Task: estimate the r2SCAN meta-GGA result for BFe$_2$Rh (space group No. 63).
Answer: volume 11 Å3/atom

Task: estimate the r2SCAN meta-GGA result for OsPa (space group No. 221).
Answer: ΔH$_f$ -0.2 eV atom⁻¹

Task: estimate the r²SCAN with spin-orbit coupling result for CsS$_3$Ta (space group No. 19).
Answer: energy gap from the r2SCAN meta-GGA with spin-orbit interaction 0.68 eV

Q: What does r2SCAN meta-GGA give for InRbSn (space group No. 129)?
A: The volume is 36 Å3/atom.